DFT results

At the r2SCAN+rVV10 level, a bcc K (110)/CrB-type TaB (010) junction shows a work of separation of 0.923 J/m², a shortest distance across of 3.07 Å and a contact potential of -2.51 eV.
At the r2SCAN+rVV10 level, a hexagonal InN (11-20)/hexagonal InGaO3 (11-20) junction shows a work of separation of 2.71 J/m², a shortest distance across of 1.93 Å and an interface dipole of 0.0888 eV.
According to r2SCAN+rVV10, a β-PbF2 (111)/hexagonal Li3P (0001) junction has a work of separation of 1.05 J/m², a shortest distance across of 1.77 Å and an interface dipole of 0.847 eV.
At the r2SCAN+rVV10 level, F-43m BN(110) on I-42d CuGaS2(110) shows a work of separation of 0.984 J/m², a shortest distance across of 1.98 Å and an interface dipole of 0.323 eV.
At the r2SCAN+rVV10 level, a hexagonal Ru (10-10)/tetragonal SrHBr (001) junction (remark: this method failed a lab check: work of separation) shows a work of separation of 0.884 J/m².
At the r2SCAN+rVV10 level, a cubic Li2AgSb (110)/tetragonal SnO2 (110) junction, lattice match 3 shows a work of separation of 1.87 J/m², a shortest distance across of 1.78 Å and an interface dipole of -1.48 eV.
At the r2SCAN+rVV10 level, a hexagonal NbB2 (10-11)/rhombohedral GeSb2Te4 (0001) junction (remark: this method failed a lab check: work of separation) shows a work of separation of 0.728 J/m².
According to r2SCAN+rVV10, Im-3m Fe(110) on Pnma InSbS3(001) (remark: this method failed a lab check: work of separation) has a work of separation of 2.09 J/m².
At the r2SCAN+rVV10 level, Pmn21 AgCu2PS4(110) on I4/mmm Ca4As2O(001) shows a work of separation of 0.669 J/m², a shortest distance across of 2.31 Å and an interface dipole of 0.692 eV.
At the r2SCAN+rVV10 level, a cubic CdF2 (111)/hexagonal MgTe (10-10) junction shows a work of separation of 0.867 J/m², a shortest distance across of 1.83 Å and an interface dipole of -0.528 eV.
At the r2SCAN+rVV10 level, Fd-3m LuRh2(111) on P21/c La2SiO5(010) (remark: this method failed a lab check: work of separation) shows a work of separation of 1.96 J/m².
According to r2SCAN+rVV10, P42/mnm IrO2(110) on R-3m As(0001) has a work of separation of 1.33 J/m², a shortest distance across of 1.78 Å and a contact potential of 1.72 eV.